{"formula": "interstitial H in amorphous In-Zn oxide (In:Zn = 1:2)", "case": "156-atom sample no. 2", "xc": "HSE06 (relaxed in HSE06) + transition-state theory with r2SCAN prefactors", "remark": "a learned potential made the glass; the activation energy is too high, to judge by measurements; corrected for the glass's own relaxation", "log10 of the defect diffusivity in cm²/s, charge +1, 100 °C": -19.2, "log10 of the defect diffusivity in cm²/s, charge +1, 200 °C": -15.4, "log10 of the defect diffusivity in cm²/s, charge +1, 300 °C": -13.0, "log10 of the defect diffusivity in cm²/s, charge +1, 400 °C": -11.3}
{"formula": "gaseous MoF4(NH2)⁻", "case": "triplet, anion of: amidotetrafluoromolybdenum", "xc": "ωB97X-D3(BJ)", "∠(F–Mo–N)_max [°]": 118}